We ran r²SCAN on Sr₂ZrTiO₆ (#123) and found that its formation energy from the elements is -3.53 eV/atom.
We ran LAK on TiTaGe₂Si₂ (#5) (remark: doubtful: it includes the strain energy of another functional's geometry) and found that its formation energy from the elements is -0.24 eV/atom.
We ran LDA on ordered InCl₀.₇₅Br₀.₂₅ (#123) (remark: doubtful: it includes the strain energy of another functional's geometry) and found that its formation energy from the elements is -0.83 eV/atom.
When Mg₂SnSiO₆ (#146) is calculated with RPBE (remark: doubtful: it includes the strain energy of another functional's geometry), the formation energy from the elements is -2.14 eV/atom.
We ran MACE-MPA-0 (machine-learned potential) on LuScO₃ (#140) and found that its formation energy from the elements is -3.45 eV/atom.
We ran r2SCAN+rVV10 on GeTiO₃ (#148) (remark: doubtful: it includes the strain energy of another functional's geometry) and found that its formation energy from the elements is -2.51 eV/atom.
We ran PET-OMat-S (machine-learned potential) on Ge3Si2C3 (P3m1) (remark: doubtful: it includes the strain energy of another functional's geometry) and found that its formation energy from the elements is 0.28 eV/atom.
When Ge₅C (#189) is calculated with PBE, the formation energy from the elements is 0.29 eV/atom.
When ordered Cd₀.₈Hg₀.₂S (#82) is calculated with PBEsol, the formation energy from the elements is -0.55 eV/atom.
We ran r²SCAN on W₂C (#58) and found that its formation energy from the elements is -0.02 eV/atom. Experiment gives W2C (phase not stated) a formation enthalpy of -26.359 kJ/mol (298 K).
When HfSi₃O₈ (#12) is calculated with r²SCAN (remark: doubtful: it includes the strain energy of another functional's geometry), the formation energy from the elements is -3.02 eV/atom.
We ran PET-OMAD-S (machine-learned potential) on Pd6GeSi2 (P-6) and found that its formation energy from the elements is -0.72 eV/atom.